Calculated properties

DFT (LDA) predicts that MgScPt (#62) (remark: doubtful: it includes the strain energy of another functional's geometry) has an E_f of -0.89 eV per atom.